[PBEsol on HSE06 geometries] wurtzite OZn, Sn at the Zn position, charge +1, spin 1/2, about C3v symmetry, nucleus: Zn with 4 O at 1.94 to 2.05 Å, 3.29 Å from the atom with the most spin, mean of 3 alike (remark: probably depends on the cell's size): quadrupole coupling constant of ⁶⁷Zn = 18.0 MHz, atomic spin population (Voronoi partitioning) = 0.008 electrons